Calculated properties

1. diffusion of P along the Σ11 (113)[1-10] symmetric tilt GB in fcc Rh: RPBE (remark: the same calculation in r2SCAN missed its lab check) relative stability of substitutional P (energy above the lowest-energy P state there) 0.21 eV, energy of the P_Rh–v_Rh pair above the most favourable P configuration there 1.19 eV, energy of the P interstitial/interstitialcy relative to the lowest-energy P configuration there 0.00 eV